[DFT (r2SCAN)] reduced-density amorphous InGaZnO4 (ρ = 4.75 g cm⁻³), O atom (bonded to 1 Ga and 2 Zn; 3.47 Å from the defect) at interstitial H (charge -1; as a hydroxyl; nearest metals Ga at 2.3 Å, Zn at 2.5 Å, Ga at 2.7 Å, Ga at 2.8 Å and Zn at 3.0 Å) (remark: not checked against measurements; a learned potential made the glass; it may ionize in a larger cell; metals trap two of the electrons, and in HSE06 such forms are almost never as stable as charge +1; includes a lasting rearrangement of the glass; without the cell's charged background, about 0.2 eV higher per unit of positive charge; with the core hole its sign may differ): initial-state contribution to the O 1s binding energy shift from the average over O atoms in the defect-free film = -0.64 eV, initial-state oxygen 1s core-electron binding energy minus that of the same atom without the defect = -0.29 eV